Simulation summary

Q: What does r2SCAN give for substitutional vanadium on the lanthanum site in hexagonal La2O3 in P-3m1, trigonal (total magnetic moment 1 μB for q = +3 and 0 μB for q = +2) (remark: one charge would lose its carrier to a band; the host also self-traps holes; from an extrapolated curve; such barriers missed their lab check, and real ones can be far lower)?
A: The classical capture barrier from the configuration-coordinate curves (hole capture at charge +2) is 0.27 eV and the Marcus capture barrier (hole capture at charge +2) is 0.29 eV.

Task: estimate the HISS result for the vacancy-barium pair (v_O–Ba_Hf) in monoclinic HfO2 (O site type: 3 × Hf at mean 2.08 Å, spin polarization 0 μB at q = +2 and 1 μB at q = +1) (remark: one charge is never the lowest (negative U); one vibration describes it poorly; the carrier changes its orbital on the way; the host also self-traps holes; such barriers missed their lab check, and real ones can be far lower).
Answer: classical capture barrier from the configuration-coordinate curves (hole capture at charge +1) 0.50 eV

Task: estimate the r2SCAN result for the nitrogen-indium pair (N_i–In_Ga) in α-GaN (total magnetic moment 1 μB for q = +2 and 2 μB for q = +1) (remark: the pair isn't bound at some charges; one charge would lose its carrier to a band; such barriers missed their lab check, and real ones can be far lower).
Answer: classical capture barrier from the configuration-coordinate curves (electron capture at charge +2) 0.62 eV and classical capture barrier from the configuration-coordinate curves (hole capture at charge +1) 0.20 eV

Q: What does HSE06 give for the vacancy-arsenic pair (v_Si–As_Si) in 4H-SiC (on two quasi-cubic Si lattice sites, total spin moment 2 μB in the -1 charge state and 1 μB in the -2 charge state) (remark: the spin is unsure; from an extrapolated curve; such barriers missed their lab check, and real ones can be far lower)?
A: The classical capture barrier from the configuration-coordinate curves (electron capture at charge -1) is 0.22 eV.